Calculated properties

| Compound | System | Theory | Remark | F 1s CLS relative to gas-phase SF₄ (F bonded to S, averaged over 4 atoms) [eV] |
|---|---|---|---|---|
| F-terminated m-HfO₂(1̄11) (18.3 F nm⁻²) | F atom (in F3S, which has no bond to the surface; bonded to S; one of 3 alike) of reacted SF4 (split into F3S (with no bond to the surface) and F (on Hf)), adsorbed at an areal density of 0.76/nm² | HSE06 ΔSCF on r²SCAN+rVV10 geometries | not checked against measurements; the surface is metastable, as it has a lower form; other products may be lower | 2.11 |